Q: What does PBE+D3(BJ) give for a neutral selenium vacancy (site 3 of 4) in TaMo3Se8 (tantalum molybdenum selenide) (P-6m2) (simulation box of 36 atoms)?
A: The density of states N(E) averaged over approximately E_F ± 0.4 eV is 0.258 states/eV per atom.

Q: What does PW91+SOC give for a (101)-oriented film of Hf2Si (hafnium silicide) (roughly 10 angstroms thick)?
A: The computed E_gap is 0.0 eV.

Q: What does HSE06@PBE give for a neutral F vacancy in Y2H6P3F3 (P321) (42-atom cell)?
A: The computed largest eigenvalue gap in the neighborhood of the Fermi level is 2.024 eV, the computed energy gap between occupied and unoccupied states is 1.312 eV, the total spin moment m_s of the cell is 1 μ_B and the largest atomic spin magnetic moment is 0.098 μ_B.

Q: What does GGA-PBE give for a (010) slab of VW2N3 (vanadium tungsten nitride) (Amm2) (thickness t = 4.3 Å)?
A: The density of states N(E) averaged over approximately E_F ± 0.2 eV is 0.679 states/eV per atom.